Computed values

Within DFT-PBEsol, LaY (space group R3m, #160) (4 GPa) is found to have a D(E) averaged from about 0.2 eV below to about 0.2 eV above EF of 1.314 states/eV per atom and an enthalpy relative to the P-6m2 phase of -49.31 meV per atom.
Within PBE+D3(BJ), AlB2N3 (space group P-6m2) (remark: doubtful) is found to have a mean atomic volume of 10.5 Å^3/atom.
Within SevenNet-l3i5 (machine-learned potential), ilmenite CdSnO3 is found to have a mean atomic volume of 13.6 Å^3/atom.
A sheet of ZrSe2 was studied in hybrid DFT (HSE06), where its E_vac − E_CBM equals 4.94 eV.
Within DFT-PBEsol, Hf2VPtSi4 (space group Pm, #6) (under uniaxial strain of -1% in the [100] direction) is found to have a D(E) averaged from about 0.2 eV below to about 0.2 eV above EF of 0.524 states/eV per atom.
In3AlO6 (space group R3) (-2.4% biaxial strain in the (0001) plane) was studied in DFT-PBEsol, where its strain perpendicular to the (0001) plane equals 2.307 %.
TiTaO4 (space group Cmmm, #65) was studied in DFT (LDA), where its total magnetic moment per atom equals 0.00 μ_B/atom.
orthorhombic tridymite (SiO2) (space group C2221, #20) (under uniaxial strain of +2% in the [010] direction) was studied in DFT-PBE, where its electron effective mass m* equals 0.56 m_e. Experiment gives SiO2 (amorphous) an electron mass of 0.5 m_e (film, tunnelling effective mass, thermally grown thin oxide, Fowler-Nordheim tunnelling).
Within revTPSS, Mn3Ge (space group Pm-3m) is found to have a total magnetic moment per atom of 1.45 μ_B/atom. Experimentally, Mn3Ge (D0_22, I4/mmm) has a saturation moment per atom of 0.23 μB (298 K, composition Mn3.4Ge).
PbSiP2 (space group R3m, #160) (8 GPa) was studied in rVV10, where its (V − V0)/V0 equals -16.47 %.
Within DFT (LDA), wurtzite GaAs (space group P63mc) is found to have a lowest optical-branch frequency at the BZ center (negative for an imaginary mode) of 54.20 cm⁻¹.
bcc La was studied in DFT (r2SCAN), where its theoretical density equals 5.984 g cm⁻³, its average distance from each atom to its closest neighbor equals 3.686 Å, its a-axis lattice constant equals 4.256 Å and its shortest interatomic distance involving La equals 3.686 Å. In experiments on La (Im-3m), the density is 5.97 g/cm³ (γ, higher allotrope, not at 20 C) and a = 4.26 Å (γ (bcc), above 865 °C).